Calculated properties

tetragonal Y₂CoCdC (space group P4/mmm) was studied in DFT-r2SCAN, where its states at the Fermi level per eV per atom of its element (Y 4d) equals 0.59, its states at the Fermi level per eV per atom of its element (Co 3d) equals 0.49, its states at the Fermi level per eV per atom of its element (Cd 4d) equals 0.013 and its states at the Fermi level per eV per atom of its element (C 2p) equals 0.17. Within DFT-r2SCAN, Pd8Sb (space group I4/mmm) is found to have a states at the Fermi level per eV per atom of its element (Pd 4d) of 0.99, a states at the Fermi level per eV per atom of its element (Sb 5s) of 0.15 and a states at the Fermi level per eV per atom of its element (Sb 5p) of 0.22.